Simulation summary

Calculations on double perovskite Sr2ZnWO6 (space group P2_1/c) (at a temperature of 600 K) with DFT (r2SCAN) yield a lattice thermal conductivity along the a axis within a single 100 nm grain of 1.7 W/mK, an intragrain lattice thermal conductivity along b for a grain size of 100 nm of 1.6 W/mK and a lattice thermal conductivity along the c axis within a single 100 nm grain of 1.6 W/mK.
With DFT (r2SCAN), we obtain for C9H17NO6 (space group P2_1) a powder SHG coefficient of 0.26 pm/V, a largest nonlinear optical coefficient d with fundamental and second harmonic polarised in the same direction of 0.42 pm/V and a Miller coefficient of 0.076 pm/V.